Simulation summary

PBEsol on HSE06 geometries gives a zinc–nitrogen defect pair (Zn$_{Sn}$–N$_{O}$) in cassiterite (SnO$_{2}$) (charge 0, spin 1/2, about C1 symmetry, nucleus: Sn with 5 O at 2.03 to 2.08 Å and 1 N at 2.17 Å, 2.17 Å from the atom with the most spin) a net spin on the atom (in its Voronoi cell) of -0.001 electrons.

PBEsol on HSE06 geometries predicts that a hafnium–hafnium defect pair (Hf$_{La}$–Hf$_{La}$) in hexagonal La$_{2}$O$_{3}$ (charge -1, spin 1/2, about C1 symmetry, nucleus: Hf with 6 O at 2.10 to 2.17 Å, part of the defect, 3.79 Å from the atom with the most spin) (remark: this charge is never the stable one; the cell is far too small for this state) has a net spin on the atom (in its Voronoi cell) of 0.003 electrons.

r²SCAN on HSE06 geometries gives a vacancy–sulfur defect pair (V$_{O}$–S$_{O}$) in monoclinic HfO$_{2}$ (charge -1, spin 1/2, on the O site with 3 Hf at a mean 2.08 Å and the O site with 3 Hf at a mean 2.08 Å, about C1 symmetry, nucleus: O with 4 Hf at 2.14 to 2.26 Å, 2.14 Å from the atom with the most spin) (remark: this charge is never the stable one) a net spin on the atom (in its Voronoi cell) of 0.072 electrons.

DFT-HSE06 predicts that a silver-on-silicon substitution (Ag$_{Si}$) in zinc-blende SiC (3C polytype, charge +1, spin 1, about C3v symmetry, nucleus: Si with 4 C at 1.87 to 1.89 Å, 3.76 Å from the atom with the most spin, mean of 3 alike) has a net spin on the atom (in its Voronoi cell) of 0.003 electrons, a net s spin on the atom (in its PAW sphere) of 0.001 electrons, a net p spin on the atom (in its PAW sphere) of 0.002 electrons and a net d spin on the atom (in its PAW sphere) of -0.001 electrons.